Task: estimate the DFT (PBEsol) result for Cd1 S5 Se3 Zn7 (P3m1).
Answer: compression modulus 70 GPa

Q: What does r2SCAN+D3(BJ) give for Pt3 S3 Se5 Ti1 (Pm)?
A: The average distance from the Ti site to its 6 nearest neighbors is 2.521 Å.

Q: What does evGW@r2SCAN give for Ba1 Nb1 O6 Sc1 Sr1 (Cm)?
A: The calculated bandgap energy is 5.31 eV.

Task: estimate the rVV10 result for Pb3Zn2Te5 (R3m) (remark: without LO-TO splitting).
Answer: maximum zone-center phonon frequency (no LO-TO splitting) 181 cm-1